First-principles data

ScNi$_{12}$B$_{6}$ (space group #166)
functional: r2SCAN meta-GGA
shortest Ni–B distance: 2.02 Å
shortest Sc–Ni distance: 2.98 Å